Formula & Space group & Case & Functional & Remark & Result & experiment \\
\hline
hexagonal HfMnGe & P$\bar{6}$2m & (10$\bar{1}$0) surface plane, 5.7 Å thick film & PBEsol & - & vacuum work function 3.8 eV & - \\
m-HfO$_2$ & - & - & r²SCAN & - & closest atom–atom distance 2.041 Å & - \\
α-quartz SiO$_2$ & - & (0001) surface plane, 5.5 Å thick film & PBE & doubtful: it includes the strain energy of another functional's geometry & surface energy γ 2.2 J/m^2 & SiO2 (quartz, P3121): mean surface energy = 0.78 J/m² (powder) \\
trigonal Ba$_3$ZrSn$_2$O$_9$ & P$\bar{3}$m1 & - & RPBE & - & computed band gap 2.9 eV & - \\
trigonal HfGe & P$\bar{3}$m1 & - & PBEsol & - & mean density of states in a window of roughly ±0.4 eV centred on E$_F$ 0.618 states/eV per atom & - \\
WMoO4 & Cm & sheet, 5 layers & r²SCAN+D3(BJ) & - & cleavage energy E$_{cl}$ 0.5 J/m^2 & - \\
BeGePAs & R3m & S substituting for As, 25% S & r²SCAN & - & mean density of states in a window of roughly ±0.4 eV centred on E$_F$ 0.137 states/eV per atom & - \\
HfSSe & C2/m & sheet, 5 layers & HSE06@PBE & - & E$_{vac}$ − E$_{CBM}$ 4.8 eV & - \\